| compound | space group | system | functional | remark | result | lab value |
|---|---|---|---|---|---|---|
| MgZnSiO4 | I212121 | neutral Si vacancy, 28-atom simulation cell | PBE0@PBE | doubtful | calculated largest eigenvalue gap in the neighborhood of the Fermi level 2.751 eV | - |
| MgZnSn2O6 | R3 | - | rigid-ion Morse (force field) | - | second-order elastic constant C44 47.21 GPa; polycrystalline Poisson's ratio ν (Hill average) 0.312; longitudinal acoustic velocity (polycrystalline average) 6.159 km/s; transverse acoustic velocity vT in polycrystalline form 3.222 km/s; θD from elastic constants 477.7 K | - |
| Hf2CSn MAX phase | P63/mmc | neutral interstitial N, 32-atom simulation cell | PBEsol | - | largest displacement magnitude among host-lattice atoms 0.438 Å | - |
| hafnium zirconium tungsten carbide Hf2Zr2WC5 | R-3m | - | PET-OMat-S (machine-learned potential) | - | formation energy -0.76 eV atom⁻¹ | - |
| Bi3SbSeTe5 | - | neutral Te vacancy (site 5 of 5) in a sheet, 20-atom cell | r²SCAN | - | calculated largest eigenvalue gap in the neighborhood of the Fermi level 0.585 eV; calculated energy gap between occupied and unoccupied states 0.585 eV | - |
| ordered Ag2MgGeTe3.5S0.5 | P1 | - | PBEsol | - | energy of mixing ΔE_mix (reference states: Ag2MgGeS4 and Ag2MgGeTe4, both in space group Ama2) 9.774 meV per atom | - |
| LaOs4As12 | Im-3 | - | PBE | - | D(E) averaged from about 0.4 eV below to about 0.4 eV above EF 0.304 states/eV per atom | - |
| Pb5S3SeTe | R3m | - | MACE-MPA-0 (machine-learned potential) | - | formation energy -0.52 eV atom⁻¹ | - |
| Si4Ge3C | P-43m | - | PET-OMat-S (machine-learned potential) | - | shear modulus (VRH average) 50.49 GPa; Young's modulus (Voigt–Reuss–Hill average) 127.8 GPa; energy of mixing ΔE_mix (reference states: SiGe and SiC, both in space group F-43m) 251.9 meV per atom; polycrystalline Poisson's ratio ν (Hill average) 0.266; estimated Vickers hardness (empirical correlation) 7.625 GPa; longitudinal acoustic velocity (polycrystalline average) 6.412 km/s | - |
| 6R-TaS2 | - | neutral interstitial H, Ta-rich case, periodic cell with 24 atoms | r2SCAN+rVV10 | - | defect formation energy -0.55 eV | - |
| ordered Mg0.5Zn0.5HfO3 | R3 | - | GW (G₀W₀@PBEsol) | - | calculated bandgap 5.97 eV | - |
| tin copper oxide SnCuO2 | P4mm | 2D form, 4-layer stack | rVV10 | - | mean distance to the closest neighbouring atom 2.044 Å; distance between the outermost atomic planes 14.62 Å; average interlayer distance d 4.351 Å | - |
| SrCdSbF | P4/nmm | - | RPBE | - | lowest zone-centre optic mode frequency (negative when imaginary) 53.76 cm-1 | - |
| rock salt ZrC | Fm-3m | (0 0 1) face, film 9.3 angstroms in thickness | PBEsol | - | E_surf 1.85 J m⁻² | ZrC (Fm-3m): mean surface energy 0.9 J/m² |
| 3C-Ag | - | substitutional Mn dopant, 1/27 substitution | LDA | - | spin polarization around the Fermi energy -11.35 %; total magnetic moment per cell 4.587 μ_B; highest spin moment of any atom 3.915 μ_B | - |
| L10 NiPd | P4/mmm | - | PET-OMat-S (machine-learned potential) | doubtful: the cell and its end members may not have kept one structure | mixing energy relative to Ni and Pd in the Fm-3m structure 23.01 meV per atom | - |